Compound & Symmetry & Case & Theory & Remark & Result \\
\hline
zinc blende AlN with Ga on 83.3% of the cation sites & - & stress-free, one quasi-random Ga40Al8N48 cell & DFT-r2SCAN & - & a-axis lattice parameter 4.477 angstrom \\
antiparallel bilayer of GaSe-type AlTe on InSe in AbbA CbbC stacking & - & bottom-up stacking notation, uppercase anions, strained into a commensurate 1×1 cell & HSE06-D3(BJ) on r²SCAN+rVV10 geometries & not checked against measurements; sensitive to the layer spacing, which this method didn't relax & energy relative to AbbA BaaB stacking -8.91 meV per unit cell \\
InGaZnO$_4$ quenched into the amorphous state at 3 K ps⁻¹ & - & Zn atom (bonded to 4 O; 2.90 Å from the defect) at an O vacancy holding two H (charge +2; as one H on metal and a hydroxyl; the missing O was bonded to 1 In, 1 Ga and 1 Zn; nearest metals In at 2.0 Å, Ga at 2.0 Å, Zn at 2.5 Å, Zn at 2.9 Å and Ga at 2.9 Å) & HSE06 on r²SCAN geometries & such values missed their lab check; a learned potential made the glass & ⁶⁷Zn NQCC (C_Q) 25.7 MHz \\
gas-phase dissociation HNEt2 → CH3CH2NHCH2 + CH3 & - & parent molecule: diethylamine & CCSD(T)//ωB97X-D3(BJ) & not checked against measurements & BDE at 0 K 3.47 eV \\
amorphous SiO$_2$ with 4.1×10¹⁴ OH/cm² & - & reaction O-H* + Ru(tmm)(CO)3 → O-Ru(CO)3(tmm·H)* (Ru(tmm)(CO)3 = tricarbonyl(trimethylenemethane)ruthenium) at a full inhibitor layer of acetic acid (bound by AcOH + OH* → C2H3O2* + H2O; 3.4 per nm²), lateral cell area 1.45 nm², under 10 Pa of gas & transition-state theory on HSE06-D3(BJ)//r²SCAN+rVV10 & not checked against measurements; an unconfirmed saddle; one patch of a glass that a learned potential made; the slab has a lower form; with estimated vibrations & common logarithm of the forward reaction rate coefficient (per second, from the adsorbed state) at 250 °C -6.5 \\
gaseous SiEt(OMe)3 & - & name: ethyltrimethoxysilane & ωB97M-V//ωB97X-D3(BJ) & - & cation relaxation energy (E$_{relaxed}$ − E$_{neutral}$ geometry) -0.99 eV \\
the gas-phase abstraction Ru(PhEt)(chd) + H → Ru(cyclo[CH2CHCHCHCHCH])(PhEt) + H2 & - & PhEt: ethylbenzene, chd: 1,3-cyclohexadiene & transition-state theory with Eckart tunneling on ωB97M-V//ωB97X-D3(BJ) & not checked against measurements & log10 rate constant (cm3 molecule-1 s-1, 100 °C, high-P limit) -13.0; log10 rate constant (cm3 molecule-1 s-1, 200 °C, high-P limit) -12.6; log10 rate constant (cm3 molecule-1 s-1, 300 °C, high-P limit) -12.3; log10 rate constant (cm3 molecule-1 s-1, 400 °C, high-P limit) -12.0 \\
clean Ru(0001) surface & - & reaction C2H3O2* + H2 → AcOH + H* at a full inhibitor layer of acetic acid (bound by AcOH → C2H3O2* + ½ H2; 7.6 per nm²), lateral cell area 1.57 nm², under 10 Pa of gas & transition-state theory on r²SCAN+rVV10 & this method missed its lab check on layers' densities and losses; includes a rearrangement of the surface & k$_B$ T² d ln k/dT for the reaction from the adsorbed state at 250 °C 1.38 eV; log10(A / s⁻¹) for the reaction from the adsorbed state at 250 °C 12.9; common logarithm of the forward reaction rate coefficient (per second, from the adsorbed state) at 250 °C -0.4 \\
gaseous RuI4⁻ & - & sextet, anion of: ruthenium tetraiodide & r²SCAN-D4//ωB97X-D3(BJ) & a ground state's spin is unsure & electronic energy difference E(quartet) − E(sextet) 0.28 eV; doublet–sextet electronic energy gap, E(doublet) − E(sextet) 0.35 eV \\
hexagonal vanadium nitride & P-6m2 & substitutional Al impurity at the vanadium site (Al$_{V}$) & PBEsol on r²SCAN geometries & not checked against measurements; a structure wasn't relaxed in its final electronic state & heat of solution of aluminum (references: bulk Al and bulk V) 2.50 eV \\
H-terminated Si(001)-(2×1) except at the reaction site & - & reaction Br* + H* → HBr(g) (recombinative desorption) at the two atoms of one dimer (Si-Br and Si-H), surface supercell of 2.36 nm² & r²SCAN+rVV10 & not checked against measurements & reaction energy ΔE$_r$ to the isolated products 3.15 eV; reaction energy to the adsorbed products, before desorption 2.79 eV; ΔE$_{des}$ of the gaseous product 0.36 eV \\
zinc-blende gallium arsenide & - & substitutional I impurity at the As site (I$_{As}$), net charge +2 e & DFT-r2SCAN & - & off-center displacement of I 0.01 angstrom \\
aqueous-phase scission of the silicon–tin bond in Si(OH)$_3$-SnH$_3$ (a molecular model for SiGeSn) by HF & - & 3 added explicit waters, c(etchant) = 1 mol/L, along the associative path & PBE0-D3(BJ)/SMD//B3LYP-D4 & this method missed its lab check; the change with temperature is unreliable & log10 of the per-bond transition state theory rate in s⁻¹ at 80 °C in 1 M etchant 3.2 \\
amorphous mixed oxide of indium, gallium and zinc in the atomic proportions 10:1:1 & - & O atom (bonded to 3 In; 3.78 Å from the defect) at an O vacancy holding one H (charge -1; as H on metal; the missing O was bonded to 4 In; nearest metals In at 2.2 Å, In at 2.2 Å, In at 2.2 Å, In at 2.3 Å and In at 3.6 Å) & DFT-r2SCAN & not checked against measurements; a learned potential made the glass; it may ionize in a larger cell; metals trap two of the electrons, and in HSE06 such forms are almost never as stable as charge +1; without the cell's charged background, about 0.2 eV higher per unit of positive charge; with the core hole its sign may differ & initial-state O 1s core-level binding energy shift relative to the O average in the defect-free film -0.17 eV; defect-induced initial-state shift in the O 1s binding energy of the same atom -0.05 eV \\
V_O containing one H in amorphous In_4Ga_2Zn_3O_x & - & average over sites & DD-PBE0 & a learned potential made the glass; not checked against measurements & insertion energy per H into the vacancy from H$_2$ gas, empty charge state 0, filled charge state +1, E$_F$ = CBM (negative means favourable) -0.09 eV; insertion energy per H into the vacancy from H$_2$ gas, empty charge state +2, filled charge state +1, E$_F$ = CBM (negative means favourable) -0.83 eV \\
180° domain wall parallel to (11-20) in CuI (wurtzite, P6_3mc) & - & armchair-type inversion domain boundary (IDB) & r²SCAN+rVV10 & not checked against measurements & polarization change across the domain wall 53.3 μC/cm² \\
the reaction Rh(CH2CHCHCH2)* + O* → Rh(CH2CHCHCH)* + OH* on Rh(111) & - & - & RPBE//rev-vdW-DF2 & - & E$_a$ relative to separately adsorbed reactants 1.37 eV \\
ScCd7 & Cmcm & r2SCAN structure, axes a < c < b & DFT-r2SCAN & - & ballistic conductance per unit area across the (111) plane 0.435 ×10¹⁵ S/m² \\
amorphous mixed oxide of indium, gallium and zinc in the atomic proportions 1:1:2 & - & O atom (bonded to 2 Ga and 1 Zn; 3.45 Å from the defect) at interstitial H (charge -1; as H on metal; nearest metals Ga at 1.6 Å, Ga at 2.4 Å, In at 2.4 Å, Zn at 2.5 Å and Zn at 3.2 Å) & HSE06 on r²SCAN geometries & such values missed their lab check; a learned potential made the glass; usually not the lowest form at this charge & oxygen-17 quadrupolar coupling C_Q 5.95 MHz \\
clean p(2×2)-reconstructed Ge(100) surface with asymmetric (buckled) dimers after uptake of 3.1 H atoms/nm² & - & removal of one surface atom as GeH2(g), cell area 1.28 nm² & rev-vdW-DF2//r²SCAN+rVV10 & not checked against measurements; an upper bound & energy required for removal at the least strongly held site found, any ligands being taken from the surface 4.07 eV \\
reaction P(SiH$_3$)$_2$(g) + e⁻ → P(SiH$_3$)(g) + SiH$_3$⁻(g) & - & - & B2GP-PLYP-D3(BJ)//ωB97X-D3(BJ) & not checked against measurements & minimum energy thermochemically required for the reaction at 0 K 1.64 eV \\
amorphous Al$_2$O$_3$ with 7.2×10¹⁴ OH/cm² & - & reaction C2H5* + H2 → C2H6 + H* at a full inhibitor layer of iodoethane (bound by EtI + H* → C2H5* + HI; 4.5 per nm²), supercell area of 1.11 nm² & HSE06-D3(BJ)//r²SCAN+rVV10 & r2SCAN+rVV10 missed its lab check on layers' densities and losses; one patch of a glass that a learned potential made; the slab has a lower form & reaction barrier from the adsorbed state 3.75 eV; TS energy relative to separated reactants 3.61 eV; reaction energy from the separated reactants to the separated products -1.15 eV \\
otherwise bare Al$_{0.25}$Ga$_{0.75}$N(10-10) & - & reaction Mg(C5H5)2(g) + NH2* → NH(MgC5H5)* + C5H6(g) (exchange with a surface group; the two bonds swap partners) at a surface Ga atom, neighbouring N site occupied by H, cell area 1.29 nm² & RPBE//r²SCAN+rVV10 & not checked against measurements; a higher saddle may lie on the way; crowded by its periodic images; one random arrangement of the alloy; the saddle covers only a later part of the step & E$_{act}$, measured from the start of the reaction coordinate 1.59 eV; transition state energy with respect to the isolated reactants 0.17 eV; activation energy of the reverse reaction starting from the adsorbed products 0.87 eV \\
β1-NiZn & P4/mmm & - & RPBE & not checked against measurements & total Fermi surface area, summed over both spins 30.0 Å⁻²; average Fermi velocity 7.64 ×10⁵ m/s; density of states at the Fermi level 0.308 states/(eV atom) \\
tetragonal B$_2$Co$_2$La & I4/mmm & crystal structure from r2SCAN & r²SCAN + Boltzmann transport with a constant mean free path & not checked against measurements & Δρ$_⊥$/ρ$_0$ (orbital, averaged over three axes, Bλ = 100 T·nm) 0.72 %; Δρ$_⊥$/ρ$_0$ (orbital, averaged over three axes, Bλ = 1000 T·nm) 19 %; orbital Δρ/ρ (B ∥ I, three-axis average, Bℓ = 100 T nm) 0.35 %; orbital Δρ/ρ (B ∥ I, three-axis average, Bℓ = 1000 T nm) 9.9 % \\
the gas-phase protolysis SiH(CH3)3 + CH3OH → SiH(CH3)2(OCH3) + CH4 & - & - & transition-state theory with Eckart tunneling on CCSD(T)//ωB97X-D3(BJ) & the same calculation in ωB97M-V missed its lab check on rates & log10 rate constant (cm3 molecule-1 s-1, 100 °C, high-P limit) -38.9; log10 rate constant (cm3 molecule-1 s-1, 200 °C, high-P limit) -33.7; log10 rate constant (cm3 molecule-1 s-1, 300 °C, high-P limit) -30.3; log10 rate constant (cm3 molecule-1 s-1, 400 °C, high-P limit) -27.8 \\
hydroxylated monoclinic ZrO2(-111), with 4.5 bridging OH per nm², carrying the product of O-H* + MoO2Cl2 → O-MoO2Cl* + HCl & - & reaction MoO2Cl* + H2 → MoHOCl(OH)*, supercell area of 1.33 nm² & r²SCAN+rVV10 & the precursor's own reaction is doubtful & d$_{TS}$(H–O) of the bond formed in the reaction 1.23 angstrom; d$_{TS}$(Mo–H) of the bond formed in the reaction 1.90 angstrom; H-H separation in the transition state, bond broken in the reaction 1.02 angstrom; lower bound on the magnitude of the imaginary vibrational frequency at the transition state 1418 1/cm \\
splitting of adsorbed SiBr$_3$CH$_3$ into adsorbed SiBr$_2$CH$_3$ and one bromine adatom on the silicon-terminated (210) face of TiSi (axis lengths b < c < a) & - & - & harmonic transition-state theory on RPBE//rev-vdW-DF2 & the reactant is unbound in this method, so this means little & base-10 logarithm of the forward reaction rate constant in s⁻¹ at 200 °C 9.9; base-10 logarithm of the forward reaction rate constant in s⁻¹ at 300 °C 10.4; base-10 logarithm of the forward reaction rate constant in s⁻¹ at 400 °C 10.7 \\
reaction NbO$_2$Br(g) + e⁻ → NbOBr⁺(g) + O(g) + 2e⁻ & - & - & r²SCAN-D4//ωB97X-D3(BJ) & not checked against measurements & minimum energy thermochemically required for the reaction at 0 K 14.62 eV \\
Co & Fm-3m & Rh on Co's site & DFT-PBEsol & the same calculation in RPBE missed its lab check & isotropic elastic dipole (positive for lattice expansion) 6.4 eV \\
gaseous AlCl(NH3) & - & name: amminechloroaluminium & B2GP-PLYP-D3(BJ)//ωB97X-D3(BJ) & not checked against measurements; the ion is at best metastable & VDE of the anion (dissociated into weakly bound fragments) 0.36 eV \\
second intermediate of In-N bond breaking in the aqueous etching of InN by H$_3$PO$_4$ (modeled with the In(OH)$_2$(H$_2$O)-NHIn(OH)$_2$(H$_2$O) cluster) & - & 3 further explicit waters, etchant at 1 mol/L, a path on which the metal first binds the new group; at this point: with the bond whole and a new group other than water on the metal & B3LYP-D4/C-PCM & - & In(central)–N(leaving) bond length 2.214 angstrom \\